Q: What does PBEsol+SOC give for Al₃MnY₃SiGe (space group P6̄)?
A: The net magnetization is 0.19 μ_B/atom.